scalar-relativistic r2SCAN predicts that an isolated pair of neutral Sr and Hf atoms (lowest electronic state found, spin-unrestricted) has a number of spin-up minus spin-down electrons with the atoms 1.4 Å apart of 4, a number of spin-up minus spin-down electrons with the atoms 1.5 Å apart of 4, a number of spin-up minus spin-down electrons with the atoms 1.6 Å apart of 4, a number of spin-up minus spin-down electrons with the atoms 1.8 Å apart of 4, a number of spin-up minus spin-down electrons with the atoms 2 Å apart of 4 and a number of spin-up minus spin-down electrons with the atoms 2.2 Å apart of 4. scalar-relativistic r2SCAN gives an isolated pair of neutral In and La atoms (lowest electronic state found, spin-unrestricted) a number of spin-up minus spin-down electrons with the atoms 0.35 Å apart of 0.00, a number of spin-up minus spin-down electrons with the atoms 0.4 Å apart of 0.00, a number of spin-up minus spin-down electrons with the atoms 0.45 Å apart of 0.00, a number of spin-up minus spin-down electrons with the atoms 0.5 Å apart of 0.00, a number of spin-up minus spin-down electrons with the atoms 0.7 Å apart of 2 and a number of spin-up minus spin-down electrons with the atoms 0.8 Å apart of 4. scalar-relativistic r2SCAN gives a free pair of neutral helium and gallium atoms (lowest-lying state found, unrestricted orbitals) a number of spin-up minus spin-down electrons with the atoms 1.3 Å apart of 1, a number of spin-up minus spin-down electrons with the atoms 1.4 Å apart of 1, a number of spin-up minus spin-down electrons with the atoms 1.5 Å apart of 1, a number of spin-up minus spin-down electrons with the atoms 1.6 Å apart of 1, a number of spin-up minus spin-down electrons with the atoms 1.8 Å apart of 1 and a number of spin-up minus spin-down electrons with the atoms 2 Å apart of 1. scalar-relativistic r2SCAN gives a free pair of neutral helium and neon atoms (lowest-lying state found, unrestricted orbitals) a number of spin-up minus spin-down electrons with the atoms 0.6 Å apart of 0.00, a number of spin-up minus spin-down electrons with the atoms 0.7 Å apart of 0.00, a number of spin-up minus spin-down electrons with the atoms 0.8 Å apart of 0.00, a number of spin-up minus spin-down electrons with the atoms 0.9 Å apart of 0.00, a number of spin-up minus spin-down electrons with the atoms 1 Å apart of 0.00 and a number of spin-up minus spin-down electrons with the atoms 1.1 Å apart of 0.00. scalar-relativistic MP2 gives a free pair of neutral manganese and tantalum atoms (lowest-lying state found, unrestricted orbitals) (remark: less sure, as one determinant describes the pair poorly; unlike r2SCAN's) a number of spin-up minus spin-down electrons with the atoms 1.8 Å apart of 2 and a number of spin-up minus spin-down electrons with the atoms 2 Å apart of 2. scalar-relativistic LDA predicts that a free pair of neutral technetium and tin atoms (lowest-lying state found, unrestricted orbitals) (remark: unlike r2SCAN's) has a number of spin-up minus spin-down electrons with the atoms 1.5 Å apart of 1. scalar-relativistic ωB97M-V predicts that a free pair of neutral rhenium and gold atoms (lowest-lying state found, unrestricted orbitals) (remark: unlike r2SCAN's) has a number of spin-up minus spin-down electrons with the atoms 1.1 Å apart of 2, a number of spin-up minus spin-down electrons with the atoms 1.4 Å apart of 0.00, a number of spin-up minus spin-down electrons with the atoms 1.5 Å apart of 0.00, a number of spin-up minus spin-down electrons with the atoms 2 Å apart of 4 and a number of spin-up minus spin-down electrons with the atoms 2.2 Å apart of 4. scalar-relativistic r2SCAN predicts that a free pair of neutral zinc and tantalum atoms (lowest-lying state found, unrestricted orbitals) has a number of spin-up minus spin-down electrons with the atoms 0.8 Å apart of 3, a number of spin-up minus spin-down electrons with the atoms 0.9 Å apart of 5, a number of spin-up minus spin-down electrons with the atoms 1 Å apart of 5, a number of spin-up minus spin-down electrons with the atoms 1.1 Å apart of 5, a number of spin-up minus spin-down electrons with the atoms 1.2 Å apart of 5 and a number of spin-up minus spin-down electrons with the atoms 1.3 Å apart of 5.